Computed values

Calculations on Cl grain-boundary diffusion in fcc Ir along the Σ5 (210)[001] symmetric tilt boundary with RPBE (remark: the same calculation in r2SCAN missed its lab check) yield an energy of the substitutional Cl above the most stable state of Cl there of 0.25 eV, an energy of the pair of substitutional Cl and a vacancy on Ir sites above the most stable state of Cl there of 0.00 eV and an energy of the Cl interstitial or interstitialcy above the most stable state of Cl there of 1.34 eV. Calculations on Cl on O's site next to interstitial O in monoclinic ZrO2 (P21/c) (charge -2, spin 1/2, on the O site with 3 Zr at a mean 2.09 Å, about C1 symmetry, nucleus: O with 3 Zr at 2.10 to 2.19 Å and 1 O at 2.37 Å, part of the defect, 3.4 Å from the atom with the most spin) with r2SCAN on HSE06 geometries (remark: in a test radical the isotropic part was over 25% off the all-electron value) yield an isotropic ¹⁷O hyperfine coupling a of -3.45 MHz and an axial ¹⁷O hyperfine coupling b (A∥ = a + 2b) of -0.89 MHz. Calculations on the (Mg_Si–S_O) defect complex in alpha-quartz SiO2 (P3221) (charge +2, C1 symmetry, local vibrational mode: the only one, mainly a stretch of O-S, in a phonon gap) with PBEsol at r2SCAN's lattice (remark: its lab check passed, but had no case like this; may lie within the host's longitudinal optical band) yield a harmonic wavenumber of 877 cm-1. Calculations on C on N's site next to a vacancy of N in BN (F-43m) (charge -1, spin 1/2, about Cs symmetry, nucleus: B with 4 N at 1.55 to 1.57 Å, 4.5 Å from the atom with the most spin) with r2SCAN on HSE06 geometries (remark: in a test radical the isotropic part was over 25% off the all-electron value) yield an isotropic ¹¹B hyperfine coupling a of 8.50 MHz and an axial ¹¹B hyperfine coupling b (A∥ = a + 2b) of 0.83 MHz. With r2SCAN meta-GGA, we obtain for the (B_Ga–Cd_Ga) defect complex in wurtzite GaN (P63mc) (charge -1, C1 symmetry, local vibrational mode: the highest of 7, mainly a stretch of N-B) a harmonic wavenumber of 836 cm-1, a harmonic wavenumber (¹⁰B in place of ¹¹B at the defect's B) of 858 cm-1 and a harmonic wavenumber (¹⁵N in place of ¹⁴N at an N 1.57 Å from the defect's B) of 829 cm-1. With PBEsol on r2SCAN geometries, we obtain for an extra Mo atom in amorphous SiOₓ with x = 1.75 (charge +3, Fermi level at mid-gap, mean over cells' lowest sites) (remark: not checked against measurements; the glass is a bond-switching model) a solution energy (against bulk Mo) of 10.52 eV and a solution energy (against a free Mo atom) of 3.40 eV. With ωB97M-V//ωB97X-D3(BJ), we obtain for the product complex of the gas-phase protolysis Si(OCH3)3(OH) + H2O → Si(OCH3)2(OH)2 + CH3OH (singlet) (remark: not checked against measurements) an enthalpy at 298 K relative to the separated reactants of -30.7 kJ/mol. With DD-PBE0 on HSE06 geometries, we obtain for the (Mg_Hf–V_O) defect complex in o-HfO2 (Pca21) (charge -1, spin 1/2, on the O site with 3 Hf at a mean 2.10 Å, about C1 symmetry, nucleus: O with 4 Hf at 2.06 to 2.25 Å, 5.46 Å from the atom with the most spin) (remark: the electron may be partly the host's own) an isotropic ¹⁷O hyperfine coupling a of -11.8 MHz, an axial ¹⁷O hyperfine coupling b (A∥ = a + 2b) of -1.63 MHz, a quadrupole coupling eQVzz/h of ¹⁷O of -1.17 MHz and a net spin on the atom (in its Voronoi cell) of 0.011 electrons. Calculations on a shorted MIM capacitor with a wurtzite Al0.67Sc0.33N(0001) dielectric and Pt(111) electrodes (8 cation planes, ordered alloy with zigzag chains of the minority cation, fcc Pt strained to the film, abrupt single-domain model, first metal plane of the top electrode replaced by W, polarization pointing toward the top interface) with r2SCAN+rVV10 (remark: not checked against measurements; an electrode reconstructed) yield an out-of-plane electric field in the film (negative if it opposes the polarization) of -1.6 MV/cm. With r2SCAN meta-GGA, we obtain for a Zn atom (bonded to 4 O; to 5 O without the defect; 3.70 Å from the defect) at an O vacancy holding two H (charge 0; as two H on metals; the missing O was bonded to 2 In and 2 Zn; nearest metals In at 2.0 Å, Zn at 2.0 Å, Zn at 2.2 Å, In at 2.7 Å and Ga at 3.3 Å) in amorphous InGaZnO4 cooled from the melt at 3 K/ps (remark: not checked against measurements; a learned potential made the glass; with the core hole its sign may differ) an initial-state Zn 1s binding-energy shift (relative to its element's mean in the defect-free film) of 0.15 eV and an initial-state Zn 1s binding-energy shift (relative to the same atom without the defect) of 0.31 eV. With r2SCAN meta-GGA, we obtain for Ru at the Σ9 (114)[1-10] symmetric tilt grain boundary in fcc Rh (substituting for Rh on the boundary plane, one solute atom per 1.23 nm²) (remark: this method missed its lab check) a segregation energy from a substitutional site in bulk Rh (negative if bound) of -0.02 eV. Calculations on the (H_i–V_Ti) defect complex in TiSi (Pnma) with RPBE (remark: not checked against measurements) yield a formation energy relative to that of H's most stable site (extreme Ti-rich limit, where a native defect costs no energy) of 4.00 eV, a formation energy relative to that of H's most stable site (extreme Si-rich limit, where a native defect costs no energy) of 0.23 eV and a formation energy relative to that of H's most stable site (chemical potentials midway between their two extremes) of 1.83 eV.